1. Sr5CaSb4 (space group No. 12): r2SCAN+rVV10 hole mass parallel to the c-axis 0.12 m_0, hole effective mass along [010] 0.87 m_0
2. La3ScAl2O9 (space group No. 164): r2SCAN ab-plane hole mass 1.7 m_0, hole mass parallel to the c-axis 1.8 m_0
3. C4H10ClF2N (space group P21/c): r2SCAN+rVV10 effective mass of holes at an angle of 8° to [10−1] 9.8 m_0, hole effective mass along [010] 28 m_0, effective mass of holes at 29° to the bc-plane normal 42 m_0
4. copper(II) metasilicate (space group No. 51): r2SCAN+rVV10 mh* along a 3.2 m_0
5. C4H12ClP (space group P63mc): r2SCAN+rVV10 ab-plane hole mass 44 m_0, hole mass parallel to the c-axis 8.2 m_0
6. LaYIrO6 (space group P-31c): r2SCAN ab-plane hole mass 3.9 m_0, hole mass parallel to the c-axis 4.8 m_0
7. InSI (space group Pmmn): r2SCAN+rVV10 mh* along a 0.24 m_0, hole mass parallel to the c-axis 1.3 m_0, hole effective mass along [010] 4.5 m_0
8. Cs2LiGaBi2 (space group No. 72): r2SCAN+rVV10 mh* along a 0.27 m_0, hole mass parallel to the c-axis 0.62 m_0, hole effective mass along [010] 3.6 m_0